First-principles data

formula  system  method  remark  result
amorphous SiO2 with 4.1 OH per nm²  reaction [CHO2]* + Mo(CO)6 → [CHO2]Mo(CO)5* + CO at a full inhibitor layer of HCOOH (bound by HCOOH + OH* → CHO2* + H2O; 4.1 per nm²), 1.45 nm² cell, gas at 10 Pa  transition-state theory on rev-vdW-DF2//r²SCAN+rVV10  not checked against measurements; from a constrained structure, not a true saddle; one patch of a glass that a learned potential made; the slab has a lower form; with estimated vibrations  Arrhenius activation energy of the reaction from the adsorbed state (250 °C) 1.36 eV; log10 of the rate constant of the reaction from the adsorbed state in s⁻¹ (250 °C) -0.3; log10 of the reverse rate constant in s⁻¹ (250 °C) 7.5; log10 of the reaction probability per collision (250 °C) -13.6
amorphous Al2O3 with 7.2 OH per nm²  reaction Mo(cht)(CO)3 → Mo(cht)(CO)2* + CO (Mo(cht)(CO)3 = tricarbonyl(cycloheptatriene)molybdenum), 1.11 nm² cell, gas at 10 Pa  transition-state theory on HSE06-D3(BJ)//r²SCAN+rVV10  r2SCAN+rVV10 missed its lab check on sticking probabilities; one patch of a glass that a learned potential made; the slab has a lower form  Arrhenius activation energy of the reaction from the adsorbed state (250 °C) 1.45 eV; log10 of the rate constant of the reaction from the adsorbed state in s⁻¹ (250 °C) -1.2; log10 of the reverse rate constant in s⁻¹ (250 °C) 5.4; log10 of the reaction probability per collision (250 °C) -9.6
Cu native-oxide surrogate, Cu2O(100) with 5.6 bridging OH per square nanometer  reaction O-H* + Hf(NMe2)4 → O-Hf(NMe2)3* + HNMe2 (Hf(NMe2)4 = tetrakis(dimethylamido)hafnium) at a full inhibitor layer of 3-hexyne (bound by hexyne + H* → C6H11*; 2.8 per nm²), less one molecule per cell,, 1.43 nm² cell, gas at 10 Pa  transition-state theory on rev-vdW-DF2//r²SCAN+rVV10  not checked against measurements; with estimated vibrations  Arrhenius activation energy of the reaction from the adsorbed state (250 °C) 0.68 eV; log10 of the rate constant of the reaction from the adsorbed state in s⁻¹ (250 °C) 2.1; log10 of the reverse rate constant in s⁻¹ (250 °C) 5.2; log10 of the reaction probability per collision (250 °C) -11.2
a-Si3N4 with 4.3 NH2/nm² and 4.3 NH/nm²  reaction N-H* + SiH3Me → N-SiH2Me* + H2 (SiH3Me = methylsilane), 1.16 nm² cell, gas at 10 Pa  transition-state theory on optB88-vdW//r²SCAN+rVV10  r2SCAN+rVV10 missed its lab check on sticking probabilities; its edge-sharing tetrahedra may be unusually reactive; one patch of a glass that a learned potential made; the slab has a lower form  Arrhenius activation energy of the reaction from the adsorbed state (250 °C) 1.37 eV; log10 of the rate constant of the reaction from the adsorbed state in s⁻¹ (250 °C) -2.6; log10 of the reverse rate constant in s⁻¹ (250 °C) -9.5; log10 of the reaction probability per collision (250 °C) -14.8
bare W(110)  reaction C6H9* + H2O → hexyne + OH* at a full inhibitor layer of 3-hexyne (bound by hexyne → C6H9* + ½ H2; 3.4 per nm²), 1.48 nm² cell, gas at 10 Pa  transition-state theory on r²SCAN+rVV10  this method missed its lab check on layers' densities and losses  Arrhenius activation energy of the reaction from the adsorbed state (250 °C) 0.11 eV; log10 of the prefactor of the reaction from the adsorbed state in s⁻¹ (250 °C) 12.4; log10 of the rate constant of the reaction from the adsorbed state in s⁻¹ (250 °C) 11.3; log10 of the reverse rate constant in s⁻¹ (250 °C) 4.8; Arrhenius activation energy of desorption of the gaseous product (250 °C) 3.46 eV; log10 of the prefactor of desorption of the gaseous product in s⁻¹ (250 °C) 20.4
bare Mo(110) surface  reaction Ru(EtCp)2 → C14H17Ru* + H* (by C-H scission; Ru(EtCp)2 = bis(ethylcyclopentadienyl)ruthenium) at a full inhibitor layer of trimethoxy(propyl)silane (bound by Si(nPr)(OMe)3 → SiC5H13O2* + CH2O* + ½ H2; 2.0 per nm²), less one molecule per cell,, 1.54 nm² cell, gas at 10 Pa  transition-state theory on rev-vdW-DF2//r²SCAN+rVV10  not checked against measurements; with estimated vibrations  Arrhenius activation energy of the reaction from the adsorbed state (250 °C) 0.07 eV; log10 of the rate constant of the reaction from the adsorbed state in s⁻¹ (250 °C) 12.4; log10 of the reverse rate constant in s⁻¹ (250 °C) 2.3; log10 of the reaction probability per collision (250 °C) 0.0
bare Cu(111) surface  reaction RuO4 → RuO3* + O* at a full inhibitor layer of CF3COOH (bound by CF3COOH → C2O2F3* + ½ H2; 6.1 per nm²), less one molecule per cell,, 1.48 nm² cell, gas at 10 Pa  transition-state theory on rev-vdW-DF2//r²SCAN+rVV10  not checked against measurements; its electronic state is in doubt; the inhibitors move aside, over an unknown barrier; with estimated vibrations  Arrhenius activation energy of the reaction from the adsorbed state (250 °C) 1.02 eV; log10 of the rate constant of the reaction from the adsorbed state in s⁻¹ (250 °C) 3.3; log10 of the reverse rate constant in s⁻¹ (250 °C) 9.0; log10 of the forward rate per site in s⁻¹, ignoring the reverse reaction (250 °C) 3.3
bare Pt(111)  reaction HfCl4 → HfCl3* + Cl* at a full inhibitor layer of (dimethylamino)trimethylsilane (bound by SiMe3(NMe2) → SiC5H14N* + ½ H2; 1.8 per nm²), less one molecule per cell,, 1.67 nm² cell, gas at 10 Pa  transition-state theory on rev-vdW-DF2//r²SCAN+rVV10  not checked against measurements; an unconfirmed saddle; with estimated vibrations  Arrhenius activation energy of the reaction from the adsorbed state (250 °C) 0.46 eV; log10 of the rate constant of the reaction from the adsorbed state in s⁻¹ (250 °C) 8.7; log10 of the reverse rate constant in s⁻¹ (250 °C) 10.5; log10 of the forward rate per site in s⁻¹, ignoring the reverse reaction (250 °C) 4.1
a-TiO2 slab with 4.1 surface OH per nm²  reaction O-H* + TiCl4 → O-TiCl3* + HCl at a full inhibitor layer of bis(dimethylamino)dimethylsilane (bound by SiMe2(NMe2)2 + H* → SiC4H12N* + C2H7N; 2.0 per nm²), less one molecule per cell,, 1.46 nm² cell, gas at 10 Pa  transition-state theory on optB88-vdW//r²SCAN+rVV10  not checked against measurements; one patch of a glass that a learned potential made; with estimated vibrations  Arrhenius activation energy of the reaction from the adsorbed state (250 °C) 0.54 eV; log10 of the rate constant of the reaction from the adsorbed state in s⁻¹ (250 °C) 7.9; log10 of the reverse rate constant in s⁻¹ (250 °C) 7.7; Arrhenius activation energy of desorption of the gaseous product (250 °C) 0.43 eV; log10 of the rate constant of desorption of the gaseous product in s⁻¹ (250 °C) 11.0; log10 of the reaction probability per collision (250 °C) 0.0
bare Ru(0001) surface  reaction Hf(NEtMe)4 → C12H31HfN4* + H* (by C-H scission; Hf(NEtMe)4 = tetrakis(ethylmethylamido)hafnium) at a full inhibitor layer of butanal (bound by butanal → C4H7O* + ½ H2; 3.8 per nm²), less one molecule per cell,, 1.57 nm² cell, gas at 10 Pa  transition-state theory on rev-vdW-DF2//r²SCAN+rVV10  not checked against measurements; the inhibitors move aside, over an unknown barrier; with estimated vibrations  Arrhenius activation energy of the reaction from the adsorbed state (250 °C) 0.72 eV; log10 of the rate constant of the reaction from the adsorbed state in s⁻¹ (250 °C) 2.8; log10 of the reverse rate constant in s⁻¹ (250 °C) 4.5; log10 of the reaction probability per collision (250 °C) -9.4
a-HfO2 slab with 6.7 surface OH per nm²  reaction [C6H5N]H* + Hf(NMe2)4 → [C6H5N]Hf(NMe2)3* + HNMe2 (Hf(NMe2)4 = tetrakis(dimethylamido)hafnium) at a full inhibitor layer of aniline (bound by aniline + OH* → C6H6N* + H2O; 4.2 per nm²), 1.19 nm² cell, gas at 10 Pa  transition-state theory on HSE06-D3(BJ)//r²SCAN+rVV10  not checked against measurements; a higher saddle may lie on the way; an unconfirmed saddle; one patch of a glass that a learned potential made; with estimated vibrations  Arrhenius activation energy of the reaction from the adsorbed state (250 °C) 1.89 eV; log10 of the rate constant of the reaction from the adsorbed state in s⁻¹ (250 °C) -9.2; log10 of the reaction probability per collision (250 °C) -21.7
a-Ta2O5 slab with 4.7 surface OH per nm²  reaction O-H* + Mo(C6H6)2 → O-Mo(C6H6)(C6H6·H)*, 1.27 nm² cell, gas at 10 Pa  transition-state theory on r²SCAN+rVV10  this method missed its lab check on sticking probabilities; a lower path may exist; one patch of a glass that a learned potential made; the slab has a lower form  Arrhenius activation energy of the reaction from the adsorbed state (250 °C) 1.13 eV; log10 of the prefactor of the reaction from the adsorbed state in s⁻¹ (250 °C) 11.9; log10 of the rate constant of the reaction from the adsorbed state in s⁻¹ (250 °C) 1.0; log10 of the reverse rate constant in s⁻¹ (250 °C) 2.0
bare TiN(100)  reaction [C4H7O]* + Mo(cht)(CO)3 → [C4H7O]Mo(cht)(CO)2* + CO (Mo(cht)(CO)3 = tricarbonyl(cycloheptatriene)molybdenum) at a full inhibitor layer of butanal (bound by butanal → C4H7O* + ½ H2; 5.6 per nm²), less one molecule per cell,, 1.78 nm² cell, gas at 10 Pa  transition-state theory on r²SCAN+rVV10  not checked against measurements; a spectator ligand has slipped on or left its metal; from a constrained structure, not a true saddle; with estimated vibrations  Arrhenius activation energy of the reaction from the adsorbed state (250 °C) 1.66 eV; log10 of the prefactor of the reaction from the adsorbed state in s⁻¹ (250 °C) 10.8; log10 of the rate constant of the reaction from the adsorbed state in s⁻¹ (250 °C) -5.2; log10 of the reaction probability per collision (250 °C) -18.4
H-capped germanium (100)-(2×1) surface, one H on each atom of the dimers  reaction Ge-H* + BCl3 → Ge-Cl* + BHCl2, 1.28 nm² cell, gas at 10 Pa  transition-state theory on r²SCAN+rVV10  this method missed its lab check on sticking probabilities  Arrhenius activation energy of the reaction from the adsorbed state (250 °C) 0.50 eV; log10 of the prefactor of the reaction from the adsorbed state in s⁻¹ (250 °C) 12.6; log10 of the rate constant of the reaction from the adsorbed state in s⁻¹ (250 °C) 7.8; log10 of the reverse rate constant in s⁻¹ (250 °C) 7.4; log10 of the reaction probability per collision (250 °C) -6.6
amorphous WO3 with 4.1 OH per nm² (a model of tungsten's native oxide)  reaction [C4H12NSi]H* + HfCl4 → [C4H12NSi]HfCl3* + HCl at a full inhibitor layer of bis(dimethylamino)dimethylsilane (bound by SiMe2(NMe2)2 + 2 H* → SiC4H13N* + C2H7N; 2.0 per nm²), 1.46 nm² cell, gas at 10 Pa  transition-state theory on HSE06-D3(BJ)//r²SCAN+rVV10  not checked against measurements; from a constrained structure, not a true saddle; one patch of a glass that a learned potential made; other bonds change too; the products lie above the transition state; the reference layer relaxed to a lower form; with estimated vibrations  Arrhenius activation energy of the reaction from the adsorbed state (250 °C) 1.08 eV; log10 of the rate constant of the reaction from the adsorbed state in s⁻¹ (250 °C) 2.7; log10 of the reaction probability per collision (250 °C) -4.7
m-ZrO2(-111) hydroxylated with 4.5 bridging OH nm⁻²  reaction C3H9OSi* + H2 → C3H10OSi + H* at a full inhibitor layer of (dimethylamino)trimethylsilane (bound by SiMe3(NMe2) + H* → SiC3H9* + C2H7N; 3.0 per nm²), 1.33 nm² cell, gas at 10 Pa  transition-state theory on ωB97M-V//r²SCAN+rVV10  r2SCAN+rVV10 missed its lab check on layers' densities and losses; a higher saddle may lie on the way; a lower path may exist  Arrhenius activation energy of the reaction from the adsorbed state (250 °C) 1.22 eV; log10 of the rate constant of the reaction from the adsorbed state in s⁻¹ (250 °C) -3.1; log10 of the reverse rate constant in s⁻¹ (250 °C) 10.9; log10 of the reaction probability per collision (250 °C) -17.3